At the harmonic transition-state theory on optB88-vdW//rev-vdW-DF2 level, *CH3CHO → *CH3CO + *H over Ru(10-15) (remark: the same calculation in rev-vdW-DF2 missed its lab check on barriers) shows a base-10 logarithm of the forward reaction rate constant in s⁻¹ at 200 °C of 13.0, a base-10 logarithm of the forward reaction rate constant in s⁻¹ at 300 °C of 13.1, a base-10 logarithm of the forward reaction rate constant in s⁻¹ at 400 °C of 13.1, a log10 kb (s⁻¹ per site, unit coverages) at 300 °C of 9.4 and a log10 of the reactive sticking coefficient at 300 °C of 0.0.